DFT-r2SCAN gives the 121Sb Mössbauer resonance in hexagonal Au2InSb [No. 187] a Sb Mössbauer isomer shift with respect to InSb of -1.85 mm/s, a nuclear quadrupole coupling constant of antimony of 1.61 mm/s, an electric field gradient Vzz at Sb of -3.66 ×10²¹ V/m² and an asymmetry parameter of the electric field gradient at Sb of 0.00.
r²SCAN+rVV10 gives the 121Sb Mössbauer spectrum of Fr3Sb [P63/mmc] a Sb Mössbauer isomer shift with respect to InSb of 0.39 mm/s, a nuclear quadrupole coupling constant of antimony of -1.25 mm/s, an electric field gradient Vzz at Sb of 2.86 ×10²¹ V/m² and an asymmetry parameter of the electric field gradient at Sb of 0.00.
DFT-r2SCAN predicts that the 121Sb Mössbauer resonance in cubic SbTe3O8 [No. 206] has a Sb Mössbauer isomer shift with respect to InSb of -1.71 mm/s, a nuclear quadrupole coupling constant of antimony of 0.95 mm/s, an electric field gradient Vzz at Sb of -2.18 ×10²¹ V/m² and an asymmetry parameter of the electric field gradient at Sb of 0.00.
DFT-r2SCAN predicts that the 121Sb Mössbauer spectrum of Rh2Sb [Fm-3m] has a Sb Mössbauer isomer shift with respect to InSb of 2.89 mm/s and a nuclear quadrupole coupling constant of antimony of 0.00 mm/s.
r²SCAN+rVV10 predicts that the 121Sb Mössbauer resonance in orthorhombic Ba2SbCl [No. 62] has a Sb Mössbauer isomer shift with respect to InSb of 1.22 mm/s, a nuclear quadrupole coupling constant of antimony of 1.75 mm/s, an electric field gradient Vzz at Sb of -3.99 ×10²¹ V/m² and an asymmetry parameter of the electric field gradient at Sb of 0.78.
DFT-r2SCAN gives the 121Sb Mössbauer resonance in hexagonal Zr5GeSb3 [No. 193] a Sb Mössbauer isomer shift with respect to InSb of 1.86 mm/s, a nuclear quadrupole coupling constant of antimony of -3.16 mm/s, an electric field gradient Vzz at Sb of 7.20 ×10²¹ V/m² and an asymmetry parameter of the electric field gradient at Sb of 0.67.
r²SCAN+rVV10 predicts that the 121Sb Mössbauer resonance in orthorhombic La4SbP2 [No. 63] has a Sb Mössbauer isomer shift with respect to InSb of 1.17 mm/s, a nuclear quadrupole coupling constant of antimony of 4.00 mm/s, an electric field gradient Vzz at Sb of -9.13 ×10²¹ V/m² and an asymmetry parameter of the electric field gradient at Sb of 0.84.
r²SCAN+rVV10 predicts that the 121Sb Mössbauer spectrum of La6Sb2As3Se [C2/m] has a Sb Mössbauer isomer shift with respect to InSb of 1.04 mm/s, a nuclear quadrupole coupling constant of antimony of -0.33 mm/s, an electric field gradient Vzz at Sb of 0.75 ×10²¹ V/m² and an asymmetry parameter of the electric field gradient at Sb of 0.41.
DFT-r2SCAN predicts that the 121Sb Mössbauer resonance in tetragonal EuMnSbF [No. 129] has a Sb Mössbauer isomer shift with respect to InSb of 1.48 mm/s, a nuclear quadrupole coupling constant of antimony of 1.51 mm/s, an electric field gradient Vzz at Sb of -3.44 ×10²¹ V/m² and an asymmetry parameter of the electric field gradient at Sb of 0.28.
r²SCAN+rVV10 predicts that the 121Sb Mössbauer resonance in cubic BaRh4Sb12 [No. 204] has a Sb Mössbauer isomer shift with respect to InSb of -0.70 mm/s, a nuclear quadrupole coupling constant of antimony of 5.77 mm/s, an electric field gradient Vzz at Sb of -13.2 ×10²¹ V/m² and an asymmetry parameter of the electric field gradient at Sb of 0.46.
DFT-r2SCAN predicts that the 121Sb Mössbauer resonance in trigonal BiRuSbO6 [No. 163] has a Sb Mössbauer isomer shift with respect to InSb of 6.56 mm/s, a nuclear quadrupole coupling constant of antimony of -2.22 mm/s, an electric field gradient Vzz at Sb of 5.07 ×10²¹ V/m² and an asymmetry parameter of the electric field gradient at Sb of 0.00.
DFT-r2SCAN gives the 121Sb Mössbauer spectrum of Sc6CoSb2 [P-62m] a Sb Mössbauer isomer shift with respect to InSb of 1.80 mm/s, a nuclear quadrupole coupling constant of antimony of 0.55 mm/s, an electric field gradient Vzz at Sb of -1.26 ×10²¹ V/m² and an asymmetry parameter of the electric field gradient at Sb of 0.00.
DFT-r2SCAN predicts that the 121Sb Mössbauer resonance in cubic VRhSb [No. 216] has a Sb Mössbauer isomer shift with respect to InSb of 2.17 mm/s, a nuclear quadrupole coupling constant of antimony of -0.13 mm/s, an electric field gradient Vzz at Sb of 0.29 ×10²¹ V/m² and an asymmetry parameter of the electric field gradient at Sb of 0.00.
r²SCAN+rVV10 gives the 121Sb Mössbauer resonance in orthorhombic SrSnSb [No. 63] a Sb Mössbauer isomer shift with respect to InSb of 0.50 mm/s, a nuclear quadrupole coupling constant of antimony of 9.71 mm/s, an electric field gradient Vzz at Sb of -22.1 ×10²¹ V/m² and an asymmetry parameter of the electric field gradient at Sb of 0.12.
r²SCAN+rVV10 predicts that the 121Sb Mössbauer resonance in rhombohedral GdSbTe3 [No. 160] has a Sb Mössbauer isomer shift with respect to InSb of -6.31 mm/s, a nuclear quadrupole coupling constant of antimony of 0.56 mm/s, an electric field gradient Vzz at Sb of -1.28 ×10²¹ V/m² and an asymmetry parameter of the electric field gradient at Sb of 0.02.
r²SCAN+rVV10 gives the 121Sb Mössbauer spectrum of Na3Pu2SbTe6 [C2/m] a Sb Mössbauer isomer shift with respect to InSb of -7.14 mm/s, a nuclear quadrupole coupling constant of antimony of 1.73 mm/s, an electric field gradient Vzz at Sb of -3.94 ×10²¹ V/m² and an asymmetry parameter of the electric field gradient at Sb of 0.08.
r²SCAN+rVV10 gives the 121Sb Mössbauer resonance in monoclinic Y4BiSbSe2 [No. 10] a Sb Mössbauer isomer shift with respect to InSb of 1.69 mm/s, a nuclear quadrupole coupling constant of antimony of -1.03 mm/s, an electric field gradient Vzz at Sb of 2.34 ×10²¹ V/m² and an asymmetry parameter of the electric field gradient at Sb of 0.04.
DFT-r2SCAN gives the 121Sb Mössbauer spectrum of Y8Sn5Sb [I-4] a Sb Mössbauer isomer shift with respect to InSb of 1.47 mm/s, a nuclear quadrupole coupling constant of antimony of -4.16 mm/s, an electric field gradient Vzz at Sb of 9.48 ×10²¹ V/m² and an asymmetry parameter of the electric field gradient at Sb of 0.00.
DFT-r2SCAN gives the 121Sb Mössbauer resonance in trigonal Li3GdSb2 [No. 164] a Sb Mössbauer isomer shift with respect to InSb of 1.67 mm/s, a nuclear quadrupole coupling constant of antimony of -0.45 mm/s, an electric field gradient Vzz at Sb of 1.02 ×10²¹ V/m² and an asymmetry parameter of the electric field gradient at Sb of 0.07.
r²SCAN+rVV10 gives the 121Sb Mössbauer spectrum of BaIn2Sb [P4mm] a Sb Mössbauer isomer shift with respect to InSb of 0.04 mm/s, a nuclear quadrupole coupling constant of antimony of -1.97 mm/s, an electric field gradient Vzz at Sb of 4.50 ×10²¹ V/m² and an asymmetry parameter of the electric field gradient at Sb of 0.00.
r²SCAN+rVV10 gives the 121Sb Mössbauer spectrum of SrCaAgSb [F-43m] a Sb Mössbauer isomer shift with respect to InSb of 0.71 mm/s and a nuclear quadrupole coupling constant of antimony of 0.00 mm/s.
DFT-r2SCAN gives the 121Sb Mössbauer resonance in orthorhombic HfNbSb [No. 59] a Sb Mössbauer isomer shift with respect to InSb of 2.68 mm/s, a nuclear quadrupole coupling constant of antimony of -1.88 mm/s, an electric field gradient Vzz at Sb of 4.29 ×10²¹ V/m² and an asymmetry parameter of the electric field gradient at Sb of 0.47.
DFT-r2SCAN predicts that the 121Sb Mössbauer spectrum of CsRbSbF5 [Cmcm] has a Sb Mössbauer isomer shift with respect to InSb of -4.28 mm/s, a nuclear quadrupole coupling constant of antimony of 13.80 mm/s, an electric field gradient Vzz at Sb of -31.5 ×10²¹ V/m² and an asymmetry parameter of the electric field gradient at Sb of 0.06.
r²SCAN+rVV10 gives the 121Sb Mössbauer spectrum of BaEuCu2Sb2 [P-3m1] a Sb Mössbauer isomer shift with respect to InSb of 1.88 mm/s, a nuclear quadrupole coupling constant of antimony of 3.80 mm/s, an electric field gradient Vzz at Sb of -8.67 ×10²¹ V/m² and an asymmetry parameter of the electric field gradient at Sb of 0.00.